First-principles data

- tetragonal rutile stannic oxide, complex of aluminum at the tin position and aluminum at the tin position, charge 0, spin 1, about C1 symmetry, nucleus: Sn with 6 O at 2.02 to 2.23 Å, 3.74 Å from the atom with the most spin: DFT-HSE06 (remark: the isotropic part lacks core polarization) principal ¹¹⁹Sn hyperfine value (smallest in size) 45.4 MHz, principal ¹¹⁹Sn hyperfine value (middle in size) 48.0 MHz, principal ¹¹⁹Sn hyperfine value (largest in size) 55.4 MHz